Simulation summary

Zn_Si–Na_i in diamond cubic Si (charge 0, spin 1/2, about Cs symmetry, nucleus: Na with 1 Zn at 2.50 Å and 9 Si at 2.54 to 2.83 Å, part of the defect, 2.77 Å from the atom with the most spin) was studied in HSE06 (remark: probably depends on the cell's size; the isotropic part lacks core polarization), where its a_iso(²³Na) equals -3.63 MHz and its anisotropic HFCC b for Na-23 (A_parallel = a + 2b) equals 2.01 MHz.